Q: What does transition-state theory on r2SCAN+rVV10 (no better than guessing on published processes) give for the initial uptake of tricarbonyl(2,3-dimethylbutadiene)ruthenium with no inhibitor on bare NiAl(110) versus methylated amorphous SiO2 (a model of SiOCH), with 2.8 Si-CH3 and 1.4 OH per nm² (precursor at 10 Pa) (remark: this method missed its lab check on sticking probabilities; first steps on ideal surfaces, not a film's selectivity; one patch of a glass that a learned potential made; the slab may have a lower form; this approach missed its lab check on selectivity; uptake on NiAl(110) may be too high; uptake on SiOCH may be too low)?
A: The log₁₀ of the uptake selectivity ratio, NiAl(110) over SiOCH, at 150 °C is 13.3.